With rev-vdW-DF2, we obtain for rhombohedral HgZn3S3Se (space group #160) a hole effective mass (harmonic mean over directions) of 0.251 m₀.
Calculations on epsilon-FeSi-type NiSi with vdW-DF3-opt2 yield a density of electronic states g(E) within roughly 0.4 eV on either side of the Fermi level of 0.353 states/eV per atom.
With TM, we obtain for orthorhombic Ta2SnSe4 (space group #44) a density of electronic states g(E) within roughly 0.2 eV on either side of the Fermi level of 0.373 states/eV per atom.
With MS-B86bl, we obtain for a neutral Ru-on-Cu antisite in RuCuAl3 (space group I4mm) (25-atom cell) a density of electronic states g(E) within roughly 0.4 eV on either side of the Fermi level of 0.214 states/eV per atom.
With PBEsol, we obtain for Cd substituting for Zn in Y2Pd4ZnSi3 (space group P-4m2) (1 in 4) a ΔE_sub of 0.77 eV.
Calculations on Cd substituting for In (5-fold site) in CaAu2In2 (space group P-1) (1 in 12) with r²SCAN yield a ΔE_sub of 0.19 eV.
With PET-MAD-S 1.6 (machine-learned potential), we obtain for the (100) orthorhombic Sc2SbS surface (space group #62) (9.9 Å slab) a surface energy γ of 1.37 J/m².
With r2SCAN+rVV10, we obtain for a neutral Ba interstitial in K2BaThS4 (space group P2/m) (32-atom cell, from the pure elements) an E_f of 0.76 eV.
Calculations on Cd4ZnSSe4 (space group R3m) with LDA yield a conduction-band effective mass of 0.04 m₀.
With r²SCAN, we obtain for a hafnium dopant on a tantalum site (HfTa) (8-fold site) in hexagonal Ta4Al3 (space group #191) (1 out of 16) a density of electronic states g(E) within roughly 0.4 eV on either side of the Fermi level of 0.679 states/eV per atom.
With HSE06, we obtain for a lanthanum dopant on a strontium site (LaSr) in orthorhombic Sr2Au4Ge3Sb (space group #21) (1 out of 6) a ΔE_sub of -0.80 eV.
Calculations on monoclinic Ba2AgB2S6 (space group #12) with r²SCAN yield a unit-cell edge length a of 11.92 angstrom, a cell parameter along the b axis of 6.315 angstrom, a lattice constant c of 7.413 angstrom, a calculated density of 3.857 g/cm3, a nearest-neighbor distance averaged over all atoms of 2.119 angstrom and an angle between the a and c axes of the conventional cell of 113.0 °.
With PET-OMat-S (machine-learned potential), we obtain for monoclinic Zr3VN (space group #12) a highest phonon frequency at q = 0 for the cell used in the calculation of 639.7 cm-1.
Calculations on Sn substituting for P (next to 2 Nb and 4 Ta) in TaNbAsP (space group P1) (1 in 12) with r2SCAN+D3(BJ) (remark: doubtful: it includes the strain energy of another functional's geometry) yield a ΔE_sub of 3.46 eV.
With rVV10, we obtain for an atomically thin sheet of monoclinic HfSeTe (space group #12) (1-layer-thick film) a density of electronic states g(E) within roughly 0.2 eV on either side of the Fermi level of 0.145 states/eV per atom.
With PBEsol, we obtain for the (010) surface of YWB4 (space group Pbam) (11.6 Å film) a work function of 4.40 eV.